{"formula": "In2Ga2N3As", "sg": "Cm, #8", "case": "(010) face, 5.1 Å film", "xc": "r2SCAN", "theoretical band gap [eV]": 0.72}
{"formula": "La2Ir2RhHg", "sg": "C2/m, #12", "xc": "HSE12s", "theoretical band gap [eV]": 0.00}
{"formula": "Bi2Ti2O7", "sg": "C2/m, #12", "experiment": "Bi2Ti2O7 (Fd-3m): band gap 2.9 eV (powder)", "xc": "HSE06", "theoretical band gap [eV]": 3.79}
{"formula": "ordered Cd0.2Hg0.4Zn0.4Te", "sg": "R3m, #160", "case": "(010) face, 4.5 Å film", "xc": "HSE06", "theoretical band gap [eV]": 2.51}